{"compound": "CdIn2GeSb2As2", "space_group": "Fmm2", "method": "PBEsol", "energy of formation [eV/atom]": -0.04}
{"compound": "orthorhombic ScLu₂TaO₇", "space_group": "Cmcm", "method": "SevenNet-l3i5 (machine-learned potential)", "energy of formation [eV/atom]": -3.35}
{"compound": "cubic PbWO₃", "space_group": "Pm-3m", "method": "LDA", "energy of formation [eV/atom]": -1.89}
{"compound": "HfZrTaNbGe2", "space_group": "C2/c", "method": "r²SCAN+SOC", "energy of formation [eV/atom]": -0.71}